Computed values

## clean W(110), Mo(CO)6 adsorbed on a full inhibitor layer of methanesulfonic acid (bound by MeSO3H → CH3SO3* + ½ H2; 6.1 per nm²), less one molecule per cell,, in-plane cell area 1.48 nm²
optB88-vdW//r2SCAN+rVV10 results
remark: not checked against measurements; the reference layer relaxed to a lower form
molecular adsorption energy (negative if bound): -0.53 eV

## pristine (001) facet of C54-type TiSi2, intact adsorbed MoO2Cl2, at a coverage of 0.64/nm²
r2SCAN on r2SCAN+rVV10 geometries results
remark: the thin slab distorts; the surface is metastable, as it has a lower form; partly dissociated, with a bond stretched by over 18%; at best metastable, as a reacted form is lower
work function with the adsorbate: 4.26 eV

## aqueous cleavage of the Si-N bond of Si(OH)2-NH in the ring Si(OH)2NH(SiH2NH) (a cluster model of silicon nitride) by HF with H3O⁺, reactants plus 3 explicit H2O, preformed etchant complex conc. 1 M, associative mechanism
PBE0-D3(BJ)/SMD//B3LYP-D4 results
remark: this method missed its lab check; the change with temperature is unreliable; ωB97M-V's Si-N barriers are far below those from measured etch rates
log10 of the Eyring rate per bond in s⁻¹ (80 °C, 1 mol/L of preassociated etchant): 11.0

## zincblende GaP, Ru substitutional on Ga (Ru_Ga), spin magnetic moments of 0 and 1 μB in charge states +1 and 0, respectively
HSE06 hybrid DFT results
transition level above valence band (+1/0): 0.83 eV
transition level below conduction band (+1/0): 1.43 eV

## C + W system (two neutral atoms in free space), lowest-energy state found, classical scattering from the repulsive branch, C incident on W at rest, as a function of laboratory energy
scalar-relativistic r2SCAN results
remark: not checked against measurements
nuclear stopping cross section (at 107 eV): 31.6 eV Å²
nuclear stopping cross section (at 320 eV): 57.9 eV Å²
nuclear stopping cross section (at 1065 eV): 96.6 eV Å²
nuclear stopping cross section (at 3196 eV): 136 eV Å²

## N on O's site in amorphous In-Zn oxide (In:Zn = 1:1), charge 0, with N bonded to Zn at 1.87 Å, Zn at 1.89 Å, In at 2.11 Å
r2SCAN meta-GGA results
remark: a learned potential made the glass
Bader charge of that N: -1.11 e

## amorphous SiO2 with 4.1 OH groups/nm², C atom (in a molecule with no bond to the surface; bonded to H, 2 C and Mo; one of 12 alike) of intact adsorbed Mo(C6H6)2, at a coverage of 0.69/nm²
HSE06 ΔSCF on r2SCAN+rVV10 geometries results
remark: its lab check passed, but had no case like this; one small patch, and a learned potential made the glass; the surface is metastable, as it has a lower form
core-level C 1s binding energy (from the vacuum level of the adsorbate-free surface, calibrated to one measured line): 290.11 eV

## amorphous Al2O3 with 7.2 OH/nm², reaction W(CO)6 → W(CO)5* + CO at a full inhibitor layer of (dimethylamino)trimethylsilane (bound by SiMe3(NMe2) + H* → SiC3H9* + C2H7N; 2.7 per nm²), 1.11 nm² periodic slab, gas held at 10 Pa
transition-state theory on ωB97M-V//r2SCAN+rVV10 results
remark: not checked against measurements; one patch of a glass that a learned potential made; the slab has a lower form; with estimated vibrations
Arrhenius activation energy of the reaction from the adsorbed state (250 °C): 2.79 eV
log10 of the rate constant of the reaction from the adsorbed state in s⁻¹ (250 °C): -14.7
log10 of the reverse rate constant in s⁻¹ (250 °C): 8.6
log10 of the reaction probability per collision (250 °C): -25.8

## aqueous cleavage of the Si-Cl bond of Si(OSiH3)2(OH)-Cl (a cluster model of SiO2 with leftover Cl) by acid hydrolysis with H3O⁺, 3 extra explicit H2O, [etchant] = 1 M, associative pathway
ωB97M-V/C-PCM//B3LYP-D4 results
remark: this method missed its lab check; probably too high, as the hydronium must stay beside the bond
Gibbs energy barrier at 25 °C (largest rise from the reactants or any minimum reached first): 78.8 kJ/mol
log10 of the Eyring rate per bond in s⁻¹ (25 °C, 1 mol/L of etchant): -1.0

## diamond-cubic Ge (Fd-3m), interstitial K
r2SCAN meta-GGA results
Bader charge of the K atom (defect charge +1): 0.57 e

## gaseous RhH(OAc)2, name: bis(acetato)hydridorhodium
ωB97M-V//ωB97X-D3(BJ) results
Rh 4d share of the orbital emptied by vertical ionization: 78 %
O 2p share of the orbital emptied by vertical ionization: 21 %
root-mean-square radius of the orbital emptied by vertical ionization: 1.3 Å

## H-terminated Si(100)-(2×1), one H per surface dimer atom, full inhibitor layer of 3-hexyne (bound by hexyne + H* → C6H11*), supercell area 1.18 nm², surface density 3.4 molecules per nm²
HSE06-D3(BJ)//r2SCAN+rVV10 results
remark: r2SCAN+rVV10 missed its lab check on layers' densities and losses; this layer may not form
mean reaction energy per molecule: -2.22 eV
reaction energy of putting back the most weakly held molecule: -2.12 eV

## 4H-SiC (P63mc, #186), complex formed by an O substitutional on C and a missing Si atom (O_C–V_Si), 4H polytype, charge -1, spin 1/2, on the hexagonal site of C and the quasi-cubic site of Si, about C1 symmetry, nucleus: Si with 4 C at 1.83 to 1.91 Å, 1.83 Å from the atom with the most spin
PBEsol on HSE06 geometries results
remark: the isotropic part lacks core polarization
isotropic ²⁹Si hyperfine coupling a: 21.4 MHz
axial ²⁹Si hyperfine coupling b (A∥ = a + 2b): 0.26 MHz

## antipolar orthorhombic (Pbca) ZrO2 with Ca on 3.12% of the cation sites and Ta on 6.25% of the cation sites, stress-free, one quasi-random Zr29Ta2CaO64 cell
DFT (PBEsol) results
remark: not checked against measurements
energy relative to the polar Pca21 phase: -11.6 meV per formula unit

## V_O–H complex near the a-Al2O3/a-InGaZnO4 interface, z = 5.1 Å into amorphous Al2O3, with z = 0 at interface 2
TASK results
remark: one site in one model; one charge is only metastable; the passivant doesn't stay bonded at the defect; includes a wider rearrangement of the stack; its depth differs with its charge; the same calculation in HSE06 missed its lab check
transition level above valence band of amorphous InGaZnO4 (+3/+2): 5.26 eV
transition level above valence band of amorphous InGaZnO4 (+3/+1): 2.50 eV

## Si3N4 (P63/m, #176), β-Si3N4 structure, uniaxial strain perpendicular to (10-10), in-plane lattice parameters fixed
DFT (PBEsol) results
true tensile stress (at 1.2% tensile strain): 4.87 GPa
true tensile stress (at 3% tensile strain): 12.0 GPa
true tensile stress (at 6% tensile strain): 23.1 GPa
true tensile stress (at 9% tensile strain): 33.2 GPa
true tensile stress (at 12% tensile strain): 42.0 GPa
true tensile stress (at 15% tensile strain): 49.0 GPa

## sinoite (Si2N2O), complex formed by a missing O atom and a missing O atom (V_O–V_O), most favourable atomic arrangement for each defect charge
HSE06 hybrid DFT results
remark: not checked against measurements
change in formation energy at a hydrostatic volume change of -1.5% (charge +2, Fermi level at the valence band top): -93 meV
change in formation energy at a hydrostatic volume change of +1.5% (charge +2, Fermi level at the valence band top): 65 meV
change in formation energy at -2% biaxial strain in the (001) plane (charge +2, Fermi level at the valence band top): -564 meV
change in formation energy at +2% biaxial strain in the (001) plane (charge +2, Fermi level at the valence band top): 196 meV
change in formation energy at -1% strain under uniaxial stress along [100] (charge +2, Fermi level at the valence band top): -246 meV
change in formation energy at +1% strain under uniaxial stress along [100] (charge +2, Fermi level at the valence band top): 212 meV

## HfCl4 adsorbate on a fluorinated anatase TiO2(101) slab with 5.2 nm⁻² terminal F and 5.2 nm⁻² bridging F, molecular adsorption, coverage 0.86 nm⁻²
RPBE-D3//r2SCAN+rVV10 results
remark: not checked against measurements
adsorption energy (negative if bound): -0.36 eV

## free-standing (011) slab of polar orthorhombic (Pca21) HfO2 with 8 cation layers, polar axis: c, biaxial strain: -3%, adsorbates per 35 Å² cell: 1 OH⁻ (positive face) + 1 H⁺ (negative face)
HSE06 on r2SCAN+rVV10 geometries results
remark: not checked against measurements; it may have no barrier to the lower form; sensitive to the arrangement of H; only metastable; the k-mesh can miss a band edge
electron affinity (from the bulk band edge, polarization's positive face): 1.90 eV
electron affinity (from the bulk band edge, polarization's negative face): 1.08 eV

## wurtzite AlN, Ru substitutional on Al (Ru_Al), spin magnetic moments of 1 and 0 μB in charge states +2 and +1, respectively
DD-r2SCAN results
remark: such values missed their lab check
relaxation energy (charge +2, from the geometry of charge +1): 0.62 eV
Huang Rhys factor (charge +2, from the geometry of charge +1): 8.2
effective phonon energy (charge +2, along the +2/+1 configuration coordinate): 66 meV
relaxation energy (charge +1, from the geometry of charge +2): 0.65 eV
Huang Rhys factor (charge +1, from the geometry of charge +2): 8.5
effective phonon energy (charge +1, along the +2/+1 configuration coordinate): 67 meV

## bare Cu2O(111) surface, ordered monolayer of the phosphonic acid C6H7O3P (R-PO(OH)2 → RPO3H* + H*, R = phenyl, H* on a surface anion), Γ = 3.23 molecules nm⁻², 1/cell
BEEF-vdW on rev-vdW-DF2 geometries results
remark: not checked against measurements; a non-stoichiometric surface may be more stable; includes a rearrangement of the surface
reaction energy per molecule (from the uncoated surface and the gas, negative if favourable): -2.21 eV

## thermal ALD of Ru on Ru(0001) from Ru(PF3)5, then (CH3)3CNH2, doses: 10 Pa for 2 s then 100 Pa for 10 s, with 5 s purges
a mean-field microkinetic model on RPBE//rev-vdW-DF2 (worse than guessing on published processes) results
remark: this model missed its lab check; no growth of Ru, with solid C favoured; that may be false, as this functional puts deposition too far uphill
net Ru growth per cycle (300 °C): 0.00 atoms/nm²
net Ru growth per cycle (400 °C): 0.00 atoms/nm²

## the gas-phase reaction Zr(NHiPr)(NMe2)3 → ZrH(NMe2)3 + HN=CMe2
PBE0-D3(BJ) results
magnitude of the transition state's imaginary frequency: 132 cm-1
C-H distance in the transition state (breaking bond): 2.154 Å
Zr-N distance in the transition state (breaking bond): 2.352 Å
Zr-H distance in the transition state (forming bond): 1.946 Å

## (111) generalized stacking fault at the midpoint of the 1/6[11-2] shear in an fcc Ir0.667Ru0.333 random solid solution, solute atoms not allowed to segregate
r2SCAN meta-GGA results
remark: rough
expansion normal to the fault: 0.06 Å